DFT-r2SCAN run on La2Mg3Co2 (C2/m) finished: volume = 23.5 Å³/atom
r2SCAN+rVV10 run on PuBr2F4 (P-1) finished: volume = 20.8 Å³/atom
r2SCAN+rVV10 run on K3LaBi2S6 (C2/m) finished: volume = 27.4 Å³/atom
DFT-r2SCAN run on WCr4Ga (F-43m) finished: volume = 12.6 Å³/atom
r2SCAN+U run on CaVF4 (C2/c) finished: volume = 12.7 Å³/atom
DFT-r2SCAN run on Ag3BrF5 (C2/m) finished: volume = 16.5 Å³/atom
r2SCAN+rVV10 run on KCd2SbBr8 (P2/m) finished: volume = 31.4 Å³/atom
DFT-r2SCAN run on Ti3Mo3B4 (Amm2) finished: volume = 11.3 Å³/atom
DFT-r2SCAN run on CuSeS (P2/m) finished: volume = 18.1 Å³/atom
DFT-r2SCAN run on NbAuZn4 (P6/mmm) finished: volume = 15.2 Å³/atom
DFT-r2SCAN run on Mg2Pd4CuSb (R-3m) finished: volume = 15.7 Å³/atom
DFT-r2SCAN run on Mn4Fe3Ga2 (P-1) finished: volume = 13.4 Å³/atom
r2SCAN+rVV10 run on ordered Ba0.8Ca0.2Se (R-3m) finished: volume = 33.9 Å³/atom
r2SCAN+rVV10 run on TlHgPF6 (Cm) finished: volume = 16.1 Å³/atom
DFT-r2SCAN run on ScTaRu2 (P4/mmm) finished: volume = 15.9 Å³/atom
DFT-r2SCAN run on Cs2KHfOF5 (I4mm) finished: volume = 19.9 Å³/atom